{"formula": "Mo5Nb3", "sg": "Amm2", "xc": "DFT (PBEsol)", "Debye characteristic temperature from elastic data [K]": 418.1}
{"formula": "InYK2O4", "sg": "P2/m", "xc": "DFT (PBEsol)", "Debye characteristic temperature from elastic data [K]": 436.7}
{"formula": "Al3PtTi2", "sg": "Cmmm", "xc": "hybrid DFT (HSE06)", "Debye characteristic temperature from elastic data [K]": 468.8}
{"formula": "CuRh2Nb", "sg": "P4/mmm", "xc": "DFT (PBEsol)", "Debye characteristic temperature from elastic data [K]": 439.5}
{"formula": "Al9WNbZr", "sg": "Fmm2", "xc": "DFT (PBEsol)", "Debye characteristic temperature from elastic data [K]": 578.2}
{"formula": "In3PdCu2Y3", "sg": "P-62m", "xc": "HISS", "Debye characteristic temperature from elastic data [K]": 280.9}
{"formula": "Ba2AuAs", "sg": "R3m", "xc": "PET-OMat-S (machine-learned potential)", "Debye characteristic temperature from elastic data [K]": 136.7}
{"formula": "Pd3K2Te4", "sg": "Fmmm", "xc": "PET-OMAD-S (machine-learned potential)", "Debye characteristic temperature from elastic data [K]": 123.5}
{"formula": "Zn3HgCd2S6", "sg": "P3m1", "xc": "DFT (PBEsol)", "Debye characteristic temperature from elastic data [K]": 253.7}
{"formula": "Bi2ZrSrO8", "sg": "C2/m", "xc": "DFT (PBEsol)", "remark": "doubtful: it relaxed to a cell whose proportions differ from the given one's by over 8%", "Debye characteristic temperature from elastic data [K]": 397.5}
{"formula": "GaZr2N", "sg": "R-3m", "xc": "hybrid DFT (HSE06)", "Debye characteristic temperature from elastic data [K]": 472.7}
{"formula": "Cu2GeS3", "sg": "P31m", "xc": "PET-MAD-S 1.6 (machine-learned potential)", "Debye characteristic temperature from elastic data [K]": 308.9, "experiment": "Cu2GeS3 (Cc): Debye temperature 254 K (300 K)"}